PdLiH (P4/mmm, no. 123) was studied in r²SCAN, where its theoretical density equals 6.34 g cm⁻³, its energy above the convex hull of competing phases equals -6 meV atom⁻¹, its energy of cohesion equals 3.09 eV/atom and its electronic density of states at the Fermi level N(EF) equals 0.17 per eV per atom. Within HSE06, potassium calcium trichloride (R3m, no. 160) is found to have an average volume per atom of 32 Å³ per atom. Within PBEsol, ZnIrMgLi (F-43m, no. 216) is found to have a ΔHf of -0.3 eV/atom. Within DD-r2SCANH with spin-orbit coupling, MgTl₂I₂Cl₂ (I4/mmm, no. 139) is found to have an excess of the smallest direct bandgap over the fundamental bandgap at the DD-r2SCANH level of 0.00 eV. Within r²SCAN, PrB₄C₂ (I4/mmm, no. 139) (remark: 4f moments left out) is found to have a magnetic moment per atom of 0.0 μ_B/atom. Within r2SCAN+rVV10, SnPbCl₄ (P2/m, no. 10) is found to have an average volume per atom of 30 Å³ per atom. PdCs₂Cl₂F₄ (I4/mmm, no. 139) was studied in HSE06, where its theoretical lowest direct bandgap equals 2.95 eV. In₂LaI₅ (Amm2, no. 38) was studied in r2SCAN+rVV10 (remark: or more), where its m*e along the heaviest axis equals 50 m_e and its mh* along the heaviest direction equals 50 m_e. Within r²SCAN, plumbic oxide (P-3m1, no. 164) is found to have a theoretical density of 8.72 g cm⁻³ and an energy of cohesion of 3.65 eV/atom. When PbO2 (P42/mnm) is measured, the cohesive energy is 970.7 kJ/mol (standard enthalpy of atomisation at 298 K). When PbO2 (β, P42/mnm) is measured, the density is 9.375 g/cm³ (single crystal). Ga₈Li₃ (Immm, no. 71) was studied in PBE, where its ΔHf equals -0.1 eV/atom. Within r²SCAN, MgLi₆O₄ (R-3m, no. 166) is found to have a ΔHf of -2.1 eV/atom. Within r2SCAN+rVV10, AuI (P42/ncm) is found to have a magnetic moment per atom of 0.0 μ_B/atom. Within r²SCAN, BiNaSe₂ (C2/c, no. 15) is found to have a theoretical Eg of 1.0 eV. Within HSE06, LuOI (P4/nmm) is found to have a theoretical lowest direct bandgap of 4.55 eV. Within r²SCAN, CdMnCa₂Sb₂F₂ (P-4m2, no. 115) is found to have a maximum local magnetic moment of 4.16 μ_B, a saturation magnetic polarisation Js of 0.00 T and an energy change from FM to the most stable non-FM ordering of -169 meV per magnetic atom. BaThAlP3 (Cmcm) was studied in r2SCAN+rVV10, where its ΔHf equals -1.3 eV/atom. Within r2SCAN+rVV10, InPb₂LiSe₄ (C2/m, no. 12) is found to have a lowest optical phonon frequency of 46 cm⁻¹ and a highest zone-centre phonon wavenumber with the longitudinal-optical (LO) correction of 243 cm⁻¹. InNaH₄ (I4₁/a, no. 88) was studied in r²SCAN, where its magnetic moment per atom equals 0.0 μ_B/atom. Within r²SCAN, CuRhH₂ (R-3m, no. 166) is found to have a theoretical density of 8.91 g cm⁻³, an energy above the convex hull of competing phases of 46 meV atom⁻¹, an energy of cohesion of 3.47 eV/atom and an electronic density of states at the Fermi level N(EF) of 0.28 per eV per atom. Within r2SCAN+rVV10, ReYC (P4₂/mmc, no. 131) is found to have a ΔHf of -0.1 eV/atom. GeSeS (Cc) (temperature: 300, bands: hse06, carriers: holes, doping: 19) was studied in r2SCAN's bands fitted to HSE06's (with spin-orbit coupling), where its HSE06+SOC band gap of the bands used equals 3.10 eV. Within PBEsol, Pt₂Na₂B (P4/mbm, no. 127) (wavelength: 633, thickness: 10) is found to have a reflectance contrast between polarisations at 633 nm of 21 points. Be₃Tc (Pm-3m, no. 221) was studied in PBE, where its theoretical density equals 5.39 g cm⁻³, its energy above the convex hull of competing phases equals 57 meV atom⁻¹, its energy of cohesion equals 4.77 eV/atom and its electronic density of states at the Fermi level N(EF) equals 0.66 per eV per atom. Within Boltzmann equation in PET-MAD, on a structure that the potential relaxed and DFT didn't, Pt₂Be₃Se₅ (I-4m2, no. 119) (temperature: 300) is found to have an average lattice thermal conductivity at room temperature from the Boltzmann transport equation with a machine-learned potential of 21.05 W m⁻¹ K⁻¹, a maximum directional lattice thermal conductivity κ_lat at room temperature (BTE with MLIP force constants) of 27.67 W m⁻¹ K⁻¹, a lattice thermal conductivity along the least conductive direction at room temperature (BTE, machine-learned potential) of 7.82 W m⁻¹ K⁻¹, a lattice thermal conductivity anisotropy ratio κ_max/κ_min at room temperature (BTE, machine-learned potential) of 3.54, an average lattice thermal conductivity without isotope scattering at room temperature from the Boltzmann transport equation with a machine-learned interatomic potential of 24.10 W m⁻¹ K⁻¹ and a phonon ⟨Γ/ω⟩ at room temperature (MLIP, BTE) of 0.3 %. CaAlSiH (P3m1) was studied in HSE06, where its ΔHf equals -0.4 eV/atom. BiBaI (P4/nmm, no. 129) was studied in r²SCAN, where its ΔHf equals -1.5 eV/atom. Lu2InGa3O9 (P63cm) was studied in DD-r2SCANH with spin-orbit coupling, where its excess of the smallest direct bandgap over the fundamental bandgap at the DD-r2SCANH level equals 0.00 eV. Within HSE06, intrinsic part, bands filled at 300 K, half-Heusler PbAuY is found to have a spin Hall conductivity σSH from the HSE06 hybrid functional of 92 ħ/e S/cm and a HSE06 spin Hall conductivity with spin polarization parallel to the spin current of 0 ħ/e S/cm. Bi₂Sr₂ICl (P4/nmm, no. 129) was studied in r2SCAN, for the best-conducting or the mean polarisation, where its lowest plasmon energy (best-conducting or mean polarization) equals 2.76 eV. KCl3 (P21/c) was studied in r2SCAN+rVV10, where its ΔHf equals -1.3 eV/atom. SrLi₂GeS₄ (I-42m, no. 121) (temperature: 300) was studied in Boltzmann equation in PET-MAD, on a structure that the potential relaxed and DFT didn't, where its wave-like tunneling fraction of κL at room temperature from the Boltzmann transport equation with a machine learning potential equals 5 %, its relative contribution of four-phonon processes to the scattering of heat-carrying modes at room temperature, from the Boltzmann transport equation with a machine-learned potential equals 8 % and its Λ at κ_cum/κL = 0.5 (MLP-based phonon BTE, 300 K) equals 18.9 nm. Within r2SCAN, of the electrons alone, at long wavelengths, CsSb(BO3)2 (R-3c) is found to have an optical index n of 1.666 and a Δn of 0.133.